DFT results

We ran r2SCAN+rVV10 with HSE06 band edges on Cl on O's site in CaB5O8(OH)·H2O (P21/c) (site 4e at 0.47 0.59 0.74) and found that its transition level above valence band (+1/-1) is 4.55 eV and its transition level below conduction band (+1/-1) is 2.78 eV.

We ran HSE06 hybrid DFT on a missing Se atom in ordered Hg₀.₅Zn₀.₅Se (I4̄2d) and found that its transition level above valence band (+2/0) is 0.75 eV and its transition level below conduction band (+2/0) is 0.25 eV.

When C incorporated on the Si sublattice adjacent to the H interstitial in α-quartz silicon(IV) oxide is calculated with r2SCAN meta-GGA, the transition level above valence band (+1/-1) is 4.06 eV.

We ran DD-RSH-CAM on the H interstitial in orthorhombic aluminium molybdate and found that its transition level above valence band (+1/0) is 4.86 eV, its transition level below conduction band (+1/0) is 2.61 eV, its transition level above valence band (0/-1) is 7.15 eV and its transition level below conduction band (0/-1) is 0.32 eV.